Computed values

* In5MgS8 [F-43m, cubic]: DFT-r2SCAN interband ε2 (0.5 eV) 6.8, interband ε2 (0.75 eV) 0.07, interband ε2 (1 eV) 0.24, interband ε2 (1.25 eV) 0.14, interband ε2 (1.5 eV) 0.16, interband ε2 (2 eV) 0.00